Simulation summary

1. amorphous InGaZnO4, Zn atom (bonded to 5 O; 3.19 Å from the defect) at an O vacancy holding one H (charge -1; as H on metal; the missing O was bonded to 2 Ga and 1 Zn; nearest metals Ga at 1.9 Å, Zn at 2.5 Å, Ga at 2.9 Å, Ga at 3.1 Å and In at 3.6 Å): LAK on r2SCAN geometries (remark: such values missed their lab check; a learned potential made the glass; metals trap two of the electrons, and in HSE06 such forms are almost never as stable as charge +1; includes a lasting rearrangement of the glass) ⁶⁷Zn C_Q -9.9 MHz